Simulation summary

* nickel(II) telluride [R-3m], uniaxially strained by -2% along [1-100]: r²SCAN near-Fermi-level density of states (DOS, window half-width ≈ 0.2 eV) 0.648 states/eV per atom, mean carrier speed at the Fermi energy 5.199 10⁵ m/s
* MoRhNi [P6₃/mmc], cell parameters taken from TaRhNi: WC near-Fermi-level density of states (DOS, window half-width ≈ 0.2 eV) 1.540 states/eV per atom, spin polarization ratio near the Fermi energy 17.25 %, maximum spin magnetic moment on a single atom 0.346 μ_B
* SrAg₂Au₂ [I4/mmm]: GGA-PBEsol near-Fermi-level density of states (DOS, window half-width ≈ 0.2 eV) 0.397 states/eV per atom, ħω_p (directional average) 5.304 eV, bare in-plane plasma frequency ωp,ab 4.542 eV, Drude plasma frequency for light polarized along c 6.568 eV, bulk resistivity × MFP, directional mean 14.78 10⁻¹⁶ Ω m², resistivity–mean free path product in the basal plane 19.82 10⁻¹⁶ Ω m²
* IrNi7 [Fm-3m]: GGA-PBEsol near-Fermi-level density of states (DOS, window half-width ≈ 0.2 eV) 1.776 states/eV per atom, spin polarization ratio near the Fermi energy -49.08 %, Hill shear modulus 113.6 GPa, modulus of elasticity (Hill average) 295.0 GPa, C11 339.6 GPa, C12 196.0 GPa
* Fe₃PtB₂ [Fmm2]: optB86b-vdW near-Fermi-level density of states (DOS, window half-width ≈ 0.2 eV) 0.594 states/eV per atom, spin polarization ratio near the Fermi energy -20.29 %, maximum spin magnetic moment on a single atom 2.203 μ_B
* AgInSn [P2/m]: r2SCAN+SOC near-Fermi-level density of states (DOS, window half-width ≈ 0.2 eV) 0.338 states/eV per atom
* Li2AuSi [F-43m]: GGA-PBEsol near-Fermi-level density of states (DOS, window half-width ≈ 0.2 eV) 0.251 states/eV per atom, mean carrier speed at the Fermi energy 9.806 10⁵ m/s, ħω_p (directional average) 6.988 eV, bulk resistivity × MFP, directional mean 10.32 10⁻¹⁶ Ω m²
* RuPt₂Ag [P4/mmm]: LDA near-Fermi-level density of states (DOS, window half-width ≈ 0.2 eV) 1.051 states/eV per atom, mean carrier speed at the Fermi energy 3.525 10⁵ m/s
* Ta4C2PS [P-6m2], on the lattice of V4C2PS: r²SCAN near-Fermi-level density of states (DOS, window half-width ≈ 0.2 eV) 0.313 states/eV per atom
* MgTiRuIr [F-43m], under biaxial strain of -2% in the (111) plane: r²SCAN near-Fermi-level density of states (DOS, window half-width ≈ 0.2 eV) 0.633 states/eV per atom, mean carrier speed at the Fermi energy 4.795 10⁵ m/s, E_strained − E_unstrained 12.22 meV per atom, mean in-plane stress (negative in compression) -6.931 GPa
* NiIn₄ [Pm-3m]: rev-vdW-DF2 near-Fermi-level density of states (DOS, window half-width ≈ 0.2 eV) 0.584 states/eV per atom
* Sn₂GeSi₂ [R-3m]: GGA-PBEsol near-Fermi-level density of states (DOS, window half-width ≈ 0.2 eV) 0.139 states/eV per atom, Hill shear modulus 30.24 GPa, modulus of elasticity (Hill average) 77.48 GPa, C11 98.40 GPa, C12 43.00 GPa, C13 30.61 GPa
* Sr₂PtZn [R3m]: LDA near-Fermi-level density of states (DOS, window half-width ≈ 0.2 eV) 0.615 states/eV per atom, mean carrier speed at the Fermi energy 4.463 10⁵ m/s
* manganese aluminum [Pm-3m], under biaxial strain of +1.6% in the (110) plane: LDA near-Fermi-level density of states (DOS, window half-width ≈ 0.2 eV) 1.080 states/eV per atom, mean carrier speed at the Fermi energy 2.634 10⁵ m/s, spin polarization ratio near the Fermi energy -82.26 %, maximum spin magnetic moment on a single atom 1.777 μ_B, E_strained − E_unstrained 5.868 meV per atom, mean in-plane stress (negative in compression) 4.696 GPa; vs observed: unstrained MnAl (τ, P4/mmm): ordered moment 1.94 μB (for Mn)
* CoPtGe₂Si₂ [R-3m], cell parameters taken from CoNiGe₂Si₂: LDA near-Fermi-level density of states (DOS, window half-width ≈ 0.2 eV) 0.192 states/eV per atom
* La2Ru2GeSi [P4mm]: r2SCAN+SOC near-Fermi-level density of states (DOS, window half-width ≈ 0.2 eV) 0.738 states/eV per atom